Calculated properties

Formula  Case  Theory  Remark  Result
amorphous SiO<sub>2</sub> with 4.1 OH/nm²  gain peak (mostly the antisymmetric Si-O stretch of O bonded to two Si) in the infrared difference spectrum (after less before, reacting groups only, field normal to the surface, 20 cm-1 line width) of the step O-H* + SiMe3Cl → O-SiMe3* + HCl, cell area 1.5 nm²  r2SCAN+rVV10  such values missed their lab check in r2SCAN+rVV10; one small patch, and a learned potential made the glass; the product may have lower forms  ν̃_harm 1129 cm^-1
reaction of the HF<sub>2</sub>⁻ anion with Ge(SiH<sub>3</sub>)(OH)<sub>2</sub>–SiH<sub>3</sub> (model compound for SiGe) that cleaves the Ge–Si linkage in water  plus 3 explicit H2O, etchant conc. 1 M, proceeding associatively  DLPNO-CCSD(T)/CBS//B3LYP-D4 plus ωB97M-V/SMD solvation  this method missed its lab check; ωB97M-V's barriers for Ge and SiGe are far above those from measured etch rates  maximum Gibbs energy rise from the reactants or any minimum to a later transition state at 25 °C 147.1 kJ/mol; decadic logarithm of the Eyring–Polanyi rate per bond in s⁻¹ at 25 °C with etchant at 1 mol dm⁻³ -13.0
H-Si(111) surface with each top Si atom singly terminated  etch step (*Si)Si(OH)3 + H2O(g) + H2O(g) → *SiH + H2O(g) + Si(OH)4(g) (H2O breaking the last Si-Si back bond, with a second H2O as the proton's relay; once the site has reacted with 2 H2O), 1.15 nm² surface cell  r2SCAN+rVV10  this method missed its lab check on barriers; may include the relief of strain in an etched pit  energy barrier for the reverse reaction, starting from an intermediate 2.40 eV
an isolated pair of neutral F and Re atoms  lowest electronic state found, head-on collision, by centre-of-mass energy  scalar-relativistic MP2  not checked against measurements; lacks spin-orbit coupling, which matters here  distance of closest approach at 1 eV 1.445 Å; distance of closest approach at 3 eV 1.397 Å; distance of closest approach at 10 eV 1.269 Å; distance of closest approach at 30 eV 1.105 Å; distance of closest approach at 100 eV 0.890 Å
amorphous Al2O3 with 7.2 OH per nm²  reaction O-H* + Mo(NMe2)4 → O-Mo(NMe2)3* + HNMe2 (Mo(NMe2)4 = tetrakis(dimethylamido)molybdenum) at a full inhibitor layer of acetylacetone (enol) (bound by Hacac + OH* → C5H7O2* + H2O; 3.6 per nm²), 1.11 nm² cell, gas at 10 Pa  transition-state theory on r2SCAN+rVV10  not checked against measurements; a surface atom is drawn up, over an unknown barrier; an unconfirmed saddle; one patch of a glass that a learned potential made; the slab has a lower form; with estimated vibrations  log10 of the net rate per site in s⁻¹ at 150 °C, ignoring competing reactions -35.6; log10 of the net rate per site in s⁻¹ at 250 °C, ignoring competing reactions -29.8; log10 of the net rate per site in s⁻¹ at 350 °C, ignoring competing reactions -25.9
low-density amorphous structure of InGaZnO<sub>4</sub> at 4.75 grams per cubic centimetre  O atom (bonded to 2 In and 2 Zn; 3.47 Å from the defect) at an O vacancy (charge +2; the missing O was bonded to 1 In, 1 Ga and 1 Zn; nearest metals Ga at 2.1 Å, In at 2.5 Å, Zn at 2.5 Å, In at 3.3 Å and Ga at 3.4 Å)  LAK on r2SCAN geometries  such values missed their lab check; a learned potential made the glass  ¹⁷O quadrupole coupling constant (C_Q) 2.14 MHz
amorphous indium-zinc oxide (1:5 In:Zn)  Zn atom (bonded to 4 O at 1.92 to 2.02 Å), defect-free quenched configuration #1  r²SCAN  such values missed their lab check; a learned potential made the glass  ⁶⁷Zn quadrupole coupling constant (C_Q) -17.4 MHz; EFG asymmetry parameter η 0.28
a-In–Ga–Zn–O with cation ratio In:Ga:Zn = 2:1:1  O atom (bonded to 1 In, 1 Ga and 1 Zn; 2.93 Å from the defect) at interstitial H (charge -1; as H on metal; nearest metals Ga at 1.8 Å, In at 2.0 Å, Zn at 2.5 Å, In at 3.1 Å and Ga at 3.2 Å)  r²SCAN  such values missed their lab check; a learned potential made the glass; usually not the lowest form at this charge; the sign means little, as η is near 1  ¹⁷O quadrupole coupling constant (C_Q) 4.32 MHz; EFG asymmetry parameter η 0.90